Computed values

| formula | space group | case | theory | result |
|---|---|---|---|---|
| Ag1 B1 S2 | - | thin (001)-oriented layer, thickness ≈ 9 Å, indices referred to the ordered cell | HSE12 | computed band gap 3.09 eV |
| Ge2 Sn1 Te3 | P3m1, trigonal | - | HSE06 | computed widest gap near the Fermi level 0.641 eV; computed gap between filled and empty levels 0.641 eV |
| ordered Hg₀.₆Zn₀.₄Te(100) | Imm2, orthorhombic | t_film = 4.5 Å | PBEsol | electron affinity 3.50 eV |
| Au1 Ni2 Sn4(112̄0) | R3̄m, rhombohedral | t_film = 4.2 Å | r²SCAN+rVV10 | work function 4.57 eV |